First-principles data

| Formula | Symmetry | Case | Functional | Remark | Result |
|---|---|---|---|---|---|
| surface reaction Zn(C2H5)F_ads → ZnF_ads + C2H5_ads over Ru(0001) | - | - | r2SCAN+rVV10//rev-vdW-DF2 | this method puts whole depositions too far uphill | reaction energy (each species adsorbed separately) -0.57 eV |
| reaction Mo(CH2CHCH2)Cp(CO)* → Mo(CH2CHCH2)(CO)* + (Cp)* on Mo(111) | - | - | rev-vdW-DF2 | this method puts whole depositions too far uphill | reaction energy (each species adsorbed separately) -0.42 eV |
| amorphous Ga-Zn oxide (Ga:Zn = 1:1) | - | 11 O atoms (those within 4 Å of the defect) at an O vacancy (charge +2; the missing O was bonded to 1 Ga and 3 Zn; nearest metals Zn at 2.0 Å, Zn at 2.3 Å, Zn at 2.5 Å, Ga at 3.2 Å and Ga at 3.2 Å) | r2SCAN | not checked against measurements; a learned potential made the glass; includes a lasting rearrangement of the glass; without the cell's charged background, about 0.2 eV higher per unit of positive charge | mean initial-state O 1s binding-energy shift (relative to the same atoms without the defect) 0.57 eV |
| bare W(110) | - | reaction Hf(NMe2)4 → C8H23HfN4* + H* (by C-H scission; Hf(NMe2)4 = tetrakis(dimethylamido)hafnium) at a full inhibitor layer of butylamine (bound by BuNH2 → C4H10N* + ½ H2; 6.1 per nm²), less one molecule per cell,, 1.48 nm² cell | optB88-vdW//r2SCAN+rVV10 | not checked against measurements; from a constrained structure, not a true saddle | transition-state energy (relative to the separated reactants) 4.62 eV; activation barrier (from the adsorbed state) 5.44 eV; shift of the transition-state energy by the inhibitor (inhibited less uninhibited surface, each at its best site) 7.54 eV |
| Zn-Si co-doped wurtzite GaN with 16.7% Zn and 16.7% Si on the cation sites | - | (0001) film, equibiaxial strain +2%, one SQS realization (Ga32Zn8Si8N48), single polarization domain | r2SCAN+rVV10 | not checked against measurements | elastic constant C11 319 GPa; elastic constant C12 104 GPa; elastic constant C13 93 GPa; elastic constant C33 355 GPa; elastic constant C44 98 GPa |
| indium gallium zinc oxide | #10 | Ga_Zn–Va_Zn pair, Ga and Zn ordered in rows, charge 0, spin 1/2, about Cs symmetry, nucleus: O with 1 Zn at 2.02 Å and 3 In at 2.15 to 2.19 Å, 2.71 Å from the atom with the most spin | HSE06 | this charge is never the stable one; the sign means little, as η is near 1 | quadrupole coupling eQVzz/h of ¹⁷O 1.01 MHz; field-gradient asymmetry η 0.92 |
| WO2Cl2 on the hydroxylated (0001) face of alpha-phase Al2O3 bearing 15.3 bridging OH nm⁻² | - | molecular adsorption, coverage 0.73 nm⁻² | HSE06-D3//r2SCAN+rVV10 | not checked against measurements; a bond of the surface opens | adsorption energy (negative if bound) -1.41 eV |
| amorphous In-Ga-Zn oxide (In:Ga:Zn = 1:2:1) | - | O atom (neighbours Ga at 1.92 Å (which has 5 O), In at 2.15 Å (4 O), In at 2.21 Å (5 O), In at 2.38 Å (6 O); 3.55 Å from the defect) at an O vacancy holding one H (charge 0; as H on metal; the missing O was bonded to 1 In and 2 Zn; nearest metals Zn at 1.8 Å, Zn at 1.8 Å, In at 2.6 Å, Ga at 3.3 Å and Ga at 3.7 Å) | LAK on r2SCAN geometries | not checked against measurements; a learned potential made the glass; this form is never the stable one in HSE06 | isotropic ¹⁷O hyperfine coupling -66.0 MHz; principal ¹⁷O hyperfine value (smallest in size) -50.0 MHz; principal ¹⁷O hyperfine value (middle in size) -51.0 MHz; principal ¹⁷O hyperfine value (largest in size) -97.0 MHz |
| Li3In2 | #166 | structure optimized with r2SCAN | HSE06 | - | mean Fermi velocity 11.3 ×10⁵ m/s |
| a-InGaZnO (In:Ga:Zn = 10:1:1) | - | In atom (bonded to 6 O at 2.08 to 2.37 Å), defect-free quenched configuration #1 | r2SCAN with semicore states | such values missed their lab check, which had only other elements; a learned potential made the glass | quadrupole coupling C_Q of ¹¹⁵In -211 MHz |
| clean (100)-oriented TiN surface | - | tricarbonyl(trimethylenemethane)ruthenium adsorbed on a full inhibitor layer of HCOOH (bound by HCOOH → CHO2* + ½ H2; 5.6 per nm²), less one molecule per cell,, slab cell with a surface area of 1.78 nm² | r2SCAN+rVV10 | - | shortest distance from the molecule's O to the surface's Ti 2.25 Å; height of the precursor's Ru above the undisturbed layer's top heavy atom 2.5 Å; net Bader charge of the adsorbed molecule -0.02 e |
| H3PO4 attack on cluster-modeled low-k organosilicate (Si(CH3)2(OH)-OH) in water with Si-O bond rupture | - | 1 M etchant, +3 explicit H2O, direct reaction, no adduct formed | PBE0-D3(BJ)/SMD//B3LYP-D4 | this method missed its lab check; the change with temperature is unreliable | log10 of the Eyring rate per bond in s⁻¹ (80 °C, 1 mol/L of etchant) -2.1; log10 of the Eyring rate per bond in s⁻¹ (160 °C, 1 mol/L of etchant) -1.2 |
| polar o-HfO2 with 6.25% of the cations replaced by Si | - | biaxially strained (-2%) (001) film, single Hf30Si2O64 SQS, coherent polarization reversal, O-crossing path through Pbcm (cation planes traversed) | r2SCAN+rVV10 | this method missed its lab check; real films switch at far lower fields | intrinsic coercive field from the path's steepest slope (forward) 20.7 MV/cm; intrinsic coercive field from the path's steepest slope (backward) 19.9 MV/cm |
| single Ag adatom on Ag(111) with the in-plane lattice compressed by 1.5% in both directions | - | - | r2SCAN+rVV10 | - | distance to the nearest Ag atom (at the easiest hop's saddle) 2.66 Å; height above the clean surface's outermost atom (at the easiest hop's saddle) 2.10 Å; Bader charge (at the easiest hop's saddle) 0.03 e; magnitude of its Hirshfeld spin moment (at the easiest hop's saddle) 0.00 μB |
| clean (001) face of TiSi2 in the C54 structure | - | surface Ti atom (bonded to H and 8 Si; level with the adsorbate-free surface's top heavy atom) beside intact adsorbed SiH2Cl2, adsorbed at a surface density of 0.64 × 10¹⁴ per cm² | r2SCAN ΔSCF on r2SCAN+rVV10 geometries | its lab check passed, but had no case like this; the thin slab distorts; the surface is metastable, as it has a lower form; its calibration, in a metal, may not carry over; at best metastable, as a reacted form is lower | core-level Ti 2p3/2 binding energy (from the Fermi level, calibrated to one measured line) 453.91 eV |
| alpha-quartz silicon(IV) oxide | - | Va_O–Va_O pair, charge -1, spin 1/2, about C2 symmetry, nucleus: Si with 2 O at 1.68 Å and 2 Si at 2.53 Å, with the most spin | HSE06 | - | net spin on the atom (in its Voronoi cell) 0.335 electrons; net s spin on the atom (in its PAW sphere) 0.066 electrons; net p spin on the atom (in its PAW sphere) 0.068 electrons; net d spin on the atom (in its PAW sphere) 0.011 electrons |